First-principles data

Ta2Si (ditantalum silicide) (#140) / r²SCAN / density: 13.48 g/cm³ / energy above competing phases: -4 meV/atom / cohesive energy: 7.47 eV/atom / states at Fermi level: 0.47 per eV per atom; vs measured: density = 13.54 g/cm³ (tetragonal, X-ray density)